Calculated properties

compound & system & method & remark & result \\
\hline
F-terminated α-quartz SiO₂(0001) (9.7 F/nm²) & etch step (*O)SiF3 + *Si-F → *O-*Si + SiF4(g) (SiF4 leaving, with a neighbour's F; once the site has reacted with 1 HF), 1.44 nm² cell & transition-state theory on rev-vdW-DF2//r2SCAN+rVV10 & r2SCAN+rVV10 missed its lab check on barriers & log₁₀[k(25 °C)/s⁻¹] for the barrier-crossing step -36.2; log₁₀[k(250 °C)/s⁻¹] for the barrier-crossing step -15.7; log₁₀[k(600 °C)/s⁻¹] for the barrier-crossing step -4.8 \\
β-Si₃N₄(0001) surface with 6.0 NH₂ and 6.0 NH groups per nm² & etch step (*N)2(*NH)Si(NH2) + HF(g) + MeOH(g) → (*N)2(*NH)SiF + CH3OH(g) + NH3(g) (HF replacing NH2, with MeOH as the proton's relay), 1.50 nm² cell & transition-state theory on ωB97M-V//r2SCAN+rVV10 & r2SCAN+rVV10 missed its lab check on barriers; other bonds change too & base-10 logarithm of the forward rate constant in s⁻¹ at 25 °C, with the adsorbed state as the initial state -5.6; base-10 logarithm of the forward rate constant in s⁻¹ at 250 °C, with the adsorbed state as the initial state 2.5; base-10 logarithm of the forward rate constant in s⁻¹ at 600 °C, with the adsorbed state as the initial state 6.8 \\